Computed values

Q: What does r²SCAN+rVV10 give for GePd₈Te (P4̄, no. 81)?
A: The shear modulus is 28 GPa and the Young's modulus is 79 GPa.

Q: What does r2SCAN give for InZn₄ (Cmcm, no. 63)?
A: The density is 7.43 g/cm³, the energy above competing phases is 69 meV/atom, the cohesive energy is 1.59 eV/atom and the states at Fermi level is 0.32 per eV per atom.